[optB88-vdW] Heusler NbCo2Al [Fm-3m], Ni substituting for Co, 1 in 16: average DOS within approximately ±0.4 eV of the Fermi level = 0.587 states/eV per atom, DOS spin polarization near EF = 10.38 %, total spin magnetic moment of the cell = 14.36 Bohr magnetons, maximum atom-resolved spin moment = 1.004 Bohr magnetons
[DFT-r2SCAN] V2Cr3 [I4/mmm]: average DOS within approximately ±0.4 eV of the Fermi level = 0.744 states/eV per atom
[r²SCAN+rVV10] Sr3Mg2In9 [C2/m], Si substituting for In (8-fold site), 1 in 18: average DOS within approximately ±0.4 eV of the Fermi level = 0.365 states/eV per atom
[DFT-HSE06] monoclinic FeIr4 [C2/m, no. 12], zinc substitutional on iron, 1-in-6 replacement: average DOS within approximately ±0.4 eV of the Fermi level = 0.528 states/eV per atom, DOS spin polarization near EF = 0.58 %, total spin magnetic moment of the cell = 3.838 Bohr magnetons, maximum atom-resolved spin moment = 3.630 Bohr magnetons
[BEEF-vdW] 6R-TaS2: average DOS within approximately ±0.4 eV of the Fermi level = 0.529 states/eV per atom
[SOGGA] tetragonal RuRh2Pt [I-4m2, no. 119]: average DOS within approximately ±0.4 eV of the Fermi level = 1.256 states/eV per atom
[OFR2] D019 Mg3Y [P63/mmc], neutral Mg interstitial, 24-atom cell: average DOS within approximately ±0.4 eV of the Fermi level = 0.649 states/eV per atom
[vdW-DF-C09] orthorhombic Ti6SnPb [Amm2, no. 38]: average DOS within approximately ±0.4 eV of the Fermi level = 1.198 states/eV per atom
[DFT-HSE06] rhombohedral Mg4Ag2Cu [R-3m, no. 166]: average DOS within approximately ±0.4 eV of the Fermi level = 0.292 states/eV per atom
[DFT-PBEsol] MnFe3Se4 [P-42m], As substituting for Se, 1 in 16: average DOS within approximately ±0.4 eV of the Fermi level = 0.997 states/eV per atom, DOS spin polarization near EF = -30.19 %, total spin magnetic moment of the cell = 3.198 Bohr magnetons, maximum atom-resolved spin moment = 2.213 Bohr magnetons
[optB88-vdW] hexagonal Ta2V3Rh [P6_3/mmc, no. 194]: average DOS within approximately ±0.4 eV of the Fermi level = 1.016 states/eV per atom
[DFT-PBEsol] monoclinic Sc4AgAuHgAl [C2/m, no. 12]: average DOS within approximately ±0.4 eV of the Fermi level = 0.858 states/eV per atom, highest Γ-point phonon frequency of the simulation cell = 295.0 cm-1, mixing energy relative to Sc4Ag2HgAl and Sc4Au2HgAl in the R-3m structure = -2.597 meV per atom
[DFT-r2SCAN] Yb2MnSe4 [I41/amd], Bi substituting for Mn, 1 in 4 (remark: 4f moments left out): average DOS within approximately ±0.4 eV of the Fermi level = 0.164 states/eV per atom, DOS spin polarization near EF = -39.53 %, total spin magnetic moment of the cell = 14.19 Bohr magnetons, maximum atom-resolved spin moment = 4.442 Bohr magnetons
[HSE12s] cubic Pt7Ag [Fm-3m, no. 225], neutral silver-on-platinum antisite defect (next to 12 Pt), 32-atom supercell: average DOS within approximately ±0.4 eV of the Fermi level = 0.841 states/eV per atom
[r²SCAN+SOC] trigonal Ta2TiC3 [P-3m1, no. 164], neutral vacancy on the titanium sublattice, 48-atom supercell: average DOS within approximately ±0.4 eV of the Fermi level = 0.259 states/eV per atom
[r²SCAN+SOC] hexagonal Ta5Si3N [P6_3/mcm, no. 193], neutral vacancy on the tantalum sublattice (8-fold site), 36-atom supercell: average DOS within approximately ±0.4 eV of the Fermi level = 0.371 states/eV per atom
[rVV10] orthorhombic WTiMo2Se8 [Imm2, no. 44], neutral vacancy on the selenium sublattice (site 3 of 4), 24-atom supercell: average DOS within approximately ±0.4 eV of the Fermi level = 0.446 states/eV per atom
[DFT-HSE06] tetragonal Mg2RuPt9 [P4/mmm, no. 123]: average DOS within approximately ±0.4 eV of the Fermi level = 0.612 states/eV per atom
[SCAN] cubic Cr6InSi [Pm-3, no. 200], neutral vacancy on the indium sublattice, 32-atom supercell: average DOS within approximately ±0.4 eV of the Fermi level = 0.749 states/eV per atom
[MVS] Hf2Se3Te [C2/m], Sb substituting for Te, 1 in 4: average DOS within approximately ±0.4 eV of the Fermi level = 0.128 states/eV per atom
[WC] tetragonal CaPdPtAu4 [I-4m2, no. 119]: average DOS within approximately ±0.4 eV of the Fermi level = 0.426 states/eV per atom
[r²SCAN+rVV10] Co5Si3 [P63/mcm], Al substituting for Co (8-fold site), 1 in 20: average DOS within approximately ±0.4 eV of the Fermi level = 0.488 states/eV per atom, DOS spin polarization near EF = -28.06 %, total spin magnetic moment of the cell = 14.14 Bohr magnetons, maximum atom-resolved spin moment = 1.252 Bohr magnetons
[DFT-HSE06] triclinic Y2Cu2P3 [P-1, no. 2], neutral phosphorus-on-copper antisite defect (site 2 of 2), 28-atom supercell (remark: doubtful: the average over energy may be far from the value at the Fermi level itself, and can even change the other way): average DOS within approximately ±0.4 eV of the Fermi level = 0.120 states/eV per atom
[BEEF-vdW] triclinic Fe7Ga3 [P-1, no. 2], tin substitutional on gallium (next to 12 Fe), 1-in-9 replacement: average DOS within approximately ±0.4 eV of the Fermi level = 0.696 states/eV per atom, DOS spin polarization near EF = -45.04 %, total spin magnetic moment of the cell = 46.52 Bohr magnetons, maximum atom-resolved spin moment = 2.351 Bohr magnetons